LAK on r2SCAN geometries predicts that GaN (P63mc) with S on 2.78% of the N sites (1.2×10²¹ cm⁻³) (periodic array of neutral dopants, at the undoped r2SCAN lattice, no spin-orbit coupling) (remark: the same calculation in HSE06 missed its lab check) has an optical band gap widening of the undoped host with the same number of electrons in the rigid-band model of 1.488 eV, an electron effective mass from the plasma frequency (undoped host, rigid bands, same n) of 0.460 m_e and a ħω_p (unscreened, undoped host in the RBA, equal electron density) of 1.91 eV.